DFT results

Formula & Method & Remark & Result \\
\hline
AgGe2Te4Se3 glass & r²SCAN+rVV10 & a learned potential made the glass & mass per unit volume 5.444 g/cm3; Young's modulus (Y) 23.5 GPa; mean number of nearest neighbours 3.02; mean bond distance 2.639 Å; formation energy E_f -0.0260 eV atom⁻¹ \\
non-crystalline Fe-B-Co-Y (20 at.% B, 20 at.% Co and 5 at.% Y, balance Fe) & DFT-r2SCAN & a learned potential made the glass & mass per unit volume 7.249 g/cm3; mean number of nearest neighbours 12.1; mean bond distance 2.513 Å; formation energy E_f -0.00260 eV atom⁻¹ \\
amorphous Bi70Pb21Te9 oxide & r²SCAN+rVV10 & a learned potential made the glass & mass per unit volume 7.985 g/cm3; Young's modulus (Y) 33.4 GPa; average cation coordination 4.67; mean bond distance 2.260 Å; formation energy E_f -1.24 eV atom⁻¹ \\
hafnium tantalum oxide glass (Ta/(Hf+Ta) = 0.25) & DFT-r2SCAN & a learned potential made the glass & zero-frequency dielectric constant 19.4 \\
amorphous Ti50La29Hf21 oxide & DFT-r2SCAN & a learned potential made the glass & zero-frequency dielectric constant 26.5 \\
Te-Ge-Se-As glass (29 at.% Ge, 26 at.% Se and 5 at.% As, balance Te) & r²SCAN with HSE06's shift & a learned potential made the glass & n(1550 nm) 3.621 \\
S-Si-Ge glass (20 at.% Si and 5 at.% Ge, balance S) & a learned potential & - & density (d) 1.773 g/cm3; atomic density 32.08 atoms/nm³; mean number of nearest neighbours per atom 2.516 \\
non-crystalline Fe2CoP & DFT-r2SCAN & a learned potential made the glass & mass per unit volume 7.268 g/cm3; mean number of nearest neighbours 12.0; mean bond distance 2.532 Å; formation energy E_f -0.162 eV atom⁻¹ \\